ZrHfSr$_{2}$O$_{6}$ (I4/m) by DFT-HSE06 → cell volume per atom 14 Å^3/atom
ZnCd$_{2}$Hg$_{3}$Ce (Fmm2) by DFT-PBE → maximum on-site magnetic moment 1.05 μB, spontaneous magnetization 0.00 T, abs((N_↑ − N_↓)/(N_↑ + N_↓)) at E$_{F}$ 0.0 %, ferromagnetic stabilization energy relative to the lowest competing magnetic order -17 meV per magnetic atom
YPtAs (P63mc) by DFT-r2SCAN → cell volume per atom 20 Å^3/atom
SmLiO$_{2}$ (P2$_{1}$/c) by DFT-r2SCAN (remark: 4f moments left out) → magnetic moment per atom 0.0 μB per atom